Calculated properties

orthorhombic PdRb2As2 (space group Cmcm); HSEsol; calculated E_g^dir 1.76 eV; calculated density 4.72 g/cc; formation energy ΔE_cp relative to the most competing phases -92 meV per atom
rhombohedral Cu3NaK2P2 (space group R3m); DD-r2SCANH with spin-orbit coupling; energy by which the lowest direct gap exceeds the band gap with the DD-r2SCANH functional 0.09 eV
monoclinic ReNiO4 (space group P2_1/c); r2SCAN+U; formation enthalpy -1.6 eV per atom
Na5Mn4O10 (space group P1); r2SCAN+U; mean atomic volume 10 Å³ per atom
tetragonal AgLiI2 (space group P4/mmm); HSE06 hybrid DFT; calculated E_g 1.8 eV
orthorhombic GaTb3Ca2Si2 (space group Cmcm); r2SCAN meta-GGA; formation enthalpy -0.6 eV per atom
monoclinic NaPO3 (space group P2_1/c); r2SCAN meta-GGA; calculated density 2.53 g/cc; formation energy ΔE_cp relative to the most competing phases 21 meV per atom; atomisation energy per atom 4.98 eV per atom; vs measured: NaPO3 (amorphous): density = 2.37 g/cm³ (melt-derived metaphosphate glass)
orthorhombic FeSrBa3O5 (space group Cmcm); r2SCAN+U; magnetization M 0.0 μ_B/atom